[r²SCAN+rVV10 with HSE06 band edges] Mn5Ge3(0001)/tin disulfide (0001) interface (remark: this method failed a lab check: a barrier's change between two metals on one substrate): electron barrier = 0.912 eV, hole barrier = 1.37 eV
[r²SCAN+rVV10] LiPd(10-11)/Rb2PtC2(10-10) junction (remark: this method failed a lab check: work of separation): work of separation = 0.657 J/m²
[r²SCAN+rVV10 with HSE06 band edges] Ru5Si3(010)/NbBO4(100) interface (remark: this method failed a lab check: a barrier's change between two metals on one substrate): electron barrier = 0.977 eV, hole barrier = 3.33 eV
[r²SCAN+rVV10 with HSE06 band edges] lithium oxide (111) grown on silver sulfate (001): valence offset (film less substrate) = -0.350 eV, conduction offset (film less substrate) = 3.15 eV